LDA gives CoNiO2 (P2/m, #10) a unit-cell edge length a of 3.000 Å, a b-axis lattice constant of 2.765 Å, a c-axis lattice parameter of 4.098 Å, a ρ_calc of 7.309 g/cm3, a mean NN distance of 2.040 Å and a lattice angle β of the conventional cell of 90.04 deg.

When unstrained TiO2 (rutile, P42/mnm) is measured, a = 4.58 Å and the density is 4.17 g/cm³ (given as specific gravity). GGA-PBEsol predicts that rutile TiO2 (P42/mnm) (+2% uniaxial strain along [001]) has a unit-cell edge length a of 4.563 Å, a c-axis lattice parameter of 3.001 Å, a ρ_calc of 4.244 g/cm3, a mean NN distance of 1.960 Å, a shortest Ti–neighbor distance in the first coordination shell of 1.960 Å and a distance from titanium to the furthest atom in its first coordination sphere of 1.966 Å.

GGA-PBEsol predicts that Zn2AgBiO4 (Pmc2_1, #26) (ε_biax = +3% in the (001) plane) has a unit-cell edge length a of 3.152 Å, a b-axis lattice constant of 11.79 Å, a c-axis lattice parameter of 6.048 Å, a ρ_calc of 7.560 g/cm3, a mean NN distance of 2.068 Å and a shortest O–neighbor distance in the first coordination shell of 2.034 Å.

PBE+U gives K3NaCo2F8 (P-3m1, #164) a unit-cell edge length a of 6.064 Å and a c-axis lattice parameter of 7.673 Å.